First-principles data

| Formula | Case | Functional | Remark | Result |
|---|---|---|---|---|
| gaseous As(OMe)2 | name: dimethoxoarsenic | ωB97M-V without VV10//ωB97X-D3(BJ) | - | dipole moment 0.79 D |
| isolated system of one neutral argon atom and one neutral nickel atom | most stable electronic state found, plus sign indicates excess positive charge on the Ni side | scalar-relativistic r2SCAN | - | dipole moment (1.8 Å apart) -0.61 D; dipole moment (2 Å apart) -2.72 D; dipole moment (2.2 Å apart) -2.44 D; dipole moment (2.4 Å apart) -2.06 D; dipole moment (2.6 Å apart) -1.64 D; dipole moment (2.8 Å apart) -1.25 D |
| gaseous ZrF(OH) | name: fluoro(hydroxo)zirconium | ωB97M-V without VV10//ωB97X-D3(BJ) | a ground state's spin is unsure | dipole moment 2.02 D |
| isolated system of one neutral nitrogen atom and one neutral germanium atom | most stable electronic state found, plus sign indicates excess positive charge on the Ge side | scalar-relativistic r2SCAN | - | dipole moment (0.4 Å apart) 3.46 D; dipole moment (0.45 Å apart) 4.08 D; dipole moment (0.5 Å apart) 4.53 D; dipole moment (0.6 Å apart) 4.84 D; dipole moment (0.7 Å apart) -2.52 D; dipole moment (0.8 Å apart) -1.15 D |